Computed values

Task: estimate the DFT-HSE06 result for tetragonal Au1 Mg3 Zn2 in P4/mmm.
Answer: electronic DOS in a window of about ±0.2 eV centered on the Fermi energy 0.236 states/eV per atom

Task: estimate the r²SCAN+rVV10 result for monoclinic Mo1 Pt1 Se6 Sn1 in Cm.
Answer: cell volume per atom 23 Å^3/atom

Q: What does rVV10 give for As substituting for Se (site 2 of 5) in Zr2Sn2S3Se5 in P3m1 (1 in 20) (remark: doubtful: the moment doesn't fit the electron count, so bands are partly filled on this k-mesh)?
A: The net spin magnetic moment per cell is 0.555 μB and the maximum site-projected spin moment is 0.108 μB.

Q: What does PBEsol+DMFT give for hexagonal As1 Cr1 Rh1(10-10) in P-62m (film thickness 16.6 Å) (remark: not the ground state)?
A: The maximum PM-phase persistent d-shell moment is 4.244 μB and the maximum short-time (τ = 0) d-shell moment is 4.345 μB.

Q: What does DFT-r2SCAN give for MnFe2Ge in F-43m (remark: doubtful)?
A: The Voigt–Reuss–Hill shear modulus is 31.06 GPa, the E_VRH is 86.51 GPa, the stiffness matrix element C11 is 136.7 GPa, the stiffness matrix element C12 is 133.2 GPa, the stiffness matrix element C44 is 95.18 GPa and the isotropic Poisson ratio (VRH) is 0.393.

Q: What does DFT-r2SCAN give for Ag substituting for Cu in CuTi2Te4 in I41/amd (1 in 4)?
A: The substitution energy is 0.3 eV.

Task: estimate the DFT-r2SCAN result for monoclinic Bi2 O2 Se1(100) in C2/c (film thickness 4.1 Å).
Answer: surface energy per unit area 0.2 J m⁻²

Q: What does DFT-r2SCAN give for a neutral missing Cd atom (site 4 of 6) in trigonal Cd6 S1 Te5 in P3m1 (supercell size: 36 atoms, reference: pure elements)?
A: The formation energy E_f is 2.8 eV.

Q: What does GAM give for tetragonal In1 Te1 Zr1(100) in I4/mmm (film thickness 6.0 Å) (remark: doubtful: it includes the strain energy of another functional's geometry)?
A: The surface energy per unit area is 0.8 J m⁻².

Task: estimate the r²SCAN+D3(BJ) result for orthorhombic Au1 In1 Te2 in Pccm.
Answer: ΔEf -0.3 eV/atom

Q: What does DFT-HSE06 give for a neutral In-on-Sn antisite in Sr2InSn in Fm-3m (32-atom cell, from the pure elements) (remark: doubtful: it includes the strain energy of another functional's geometry)?
A: The formation energy E_f is 0.2 eV.

Q: What does DFT-PBEsol give for monoclinic Al1 In4 P2 Sb3 in C2?
A: The ΔEf is -0.1 eV/atom.

Q: What does DFT-r2SCAN give for tetragonal Au2 Ba1(110) in I4_1/amd (film thickness 7.8 Å)?
A: The surface energy per unit area is 0.5 J m⁻².

Q: What does DFT-HSE06 give for cubic Cs1 Li1 O4 Se1(110) in F-43m (film thickness 11.5 Å)?
A: The surface energy per unit area is 0.2 J m⁻².

Task: estimate the DFT-r2SCAN result for Sb substituting for As (site 2 of 3) in La2VRh3As4 in C222 (1 in 12).
Answer: a-axis length 6.178 angstrom, unit-cell edge length b 6.184 angstrom, c 10.05 angstrom, doped-site bond distance d_avg, averaged over the 4 nearest neighbours 2.560 angstrom and change in average atomic volume 1.310 %

Task: estimate the HSE06+D3(BJ) result for a neutral missing Se atom (site 5 of 5) in trigonal Se10 Sn4 Ti1 in P-3m1 (45-atom supercell).
Answer: calculated maximum gap around the Fermi energy 0.766 eV and calculated energy of the lowest unoccupied state relative to the highest occupied state 0.766 eV

Q: What does DFT-PBEsol give for the (11-20) surface of InAl3BAs5 in R3m (7.9 Å film)?
A: The EA is 4.2 eV.

Task: estimate the DFT-r2SCAN result for neutral Al on the Ga site in monoclinic Al1 Fe6 Ga2 in C2/m (27-atom supercell).
Answer: average outward relaxation of the first-neighbor shell around the defect 0.003 angstrom and max. displacement of host atoms 0.023 angstrom

Task: estimate the MS-PBEl result for a Ta-for-Ti substitution in Ti2GaC MAX phase (1-in-16 replacement) (remark: doubtful: it includes the strain energy of another functional's geometry).
Answer: substitution energy 0.2 eV

Q: What does DFT-PBEsol give for monoclinic Li1 S1 Sb1(010) in P2_1/m (film thickness 6.5 Å)?
A: The electron work function is 4.4 eV.

Task: estimate the DFT-PBEsol result for trigonal Cr2 Mn3 V4(11-20) in P-3m1 (film thickness 8.0 Å).
Answer: electronic DOS in a window of about ±0.2 eV centered on the Fermi energy 0.998 states/eV per atom

Task: estimate the DD-r²SCANH result for a Bi-for-Hg substitution (site 2 of 2) in trigonal Hg1 Mg1 S3 Zn1 in P3m1 (1-in-8 replacement) (remark: doubtful: a missing or small moment may come from starting with too little spin, or none).
Answer: calculated maximum gap around the Fermi energy 1.702 eV, calculated energy of the lowest unoccupied state relative to the highest occupied state 0.000 eV, net spin magnetic moment per cell 0.000 μB and maximum site-projected spin moment 0.000 μB

Task: estimate the DFT-PBEsol result for a neutral missing C atom (site 2 of 5) in triclinic C2 Nb1 Ta1 in P-1 (supercell size: 32 atoms, reference: pure elements).
Answer: formation energy E_f 0.3 eV

Q: What does DFT-PBEsol give for Ga5PAs2Sb2 in Cm (remark: doubtful: the gap is so narrow that the bands may be crossed or inverted)?
A: The calculated bandgap is 0.1 eV.

Task: estimate the DFT-r2SCAN result for an Al-for-Si substitution (next to 4 Si) in orthorhombic Ge1 Si2 in Pmna (1-in-16 replacement).
Answer: substitution energy 0.8 eV

Q: What does DFT-PBEsol give for a neutral missing Ta atom in trigonal Ge2 Ta1 in P3_112 (27-atom supercell)?
A: The average outward relaxation of the first-neighbor shell around the defect is -0.058 angstrom and the max. displacement of host atoms is 0.142 angstrom.

Q: What does DFT-PBEsol give for a neutral O interstitial defect in rhombohedral Li1 Lu1 S2 in R-3m (supercell size: 28 atoms, reference: pure elements)?
A: The formation energy E_f is -0.9 eV.

Q: What does DFT (LDA) give for the (110) surface of BaYIn2 in P4/mmm (11.0 Å film)?
A: The electron work function is 3.3 eV.

Q: What does LAK give for monoclinic O4 Si1 Ti1(010) in P2_1/c (film thickness 8.8 Å) (remark: doubtful: it includes the strain energy of another functional's geometry)?
A: The surface energy per unit area is 1.0 J m⁻².

Task: estimate the DFT-r2SCAN result for tetragonal Bi1 Te3 Y4 in I4/mmm.
Answer: calculated bandgap 0.0 eV

Q: What does DFT-PBEsol give for tetragonal Au1 Ga1 Se2(101) in I-42m (film thickness 10.3 Å)?
A: The IP is 5.8 eV.

Q: What does DFT-r2SCAN give for neutral Sb on the In site (site 5 of 6) in trigonal As1 In6 P4 Sb1 in P3m1 (36-atom supercell) (remark: doubtful)?
A: The net spin magnetic moment per cell is 0.221 μB and the maximum site-projected spin moment is 0.043 μB.